Calculated properties

compound; case; functional; remark; IR intensity per cell with the field normal to the surface [km/mol]
α-cristobalite SiO2(101) slab bearing 4.9 single silanols (≡Si-OH) per square nanometer of surface; band of the O-H stretch of OH bonded to Si (3 modes per cell) at the reacting site before the step O-H* + Hf(OMe)4 → O-Hf(OMe)3* + MeOH, 1.6 nm² cell; DFT (PBEsol); not checked against measurements; 4.0
H-terminated Si(100)-(2×1) (one H per dimer atom); "band of the skeletal bend at N bonded to two C and Si (mixed with the motion of the slab's own bonds; one mode per cell) at the reacting site after the step Si-H* + Hf(NEtMe)4 → Si-NEtMe* + HfH(NEtMe)3, 1.2 nm² cell"; DFT (PBEsol); "not checked against measurements; the product may have lower forms; less sure, as it couples to atoms that were held"; 0.3